Computed values

r2SCAN+rVV10 predicts that the reaction Sn(NMe2)4 → Sn(NMe2)3* + NMe2* (dissociative adsorption) on bare α-quartz SiO2(0001), closed by siloxane bridges (periodic surface cell, 1.44 nm²) has a q_Bader of the reacting Si atom at the TS of 3.27 e, a q_Bader of the reacting O atom at the TS of -1.51 e, a q_Bader of the reacting Sn atom at the TS of 2.24 e and a q_Bader of the reacting N atom at the TS of -1.54 e.